DFT results

trigonal InGaNAs in P3m1, (11-20) surface plane, 5.6 Å film by GGA-PBEsol → ionization energy 5.15 eV
monoclinic Be2Cd4ZnHgSe8 in Cm by TASK → conduction-band effective mass 0.19 m_e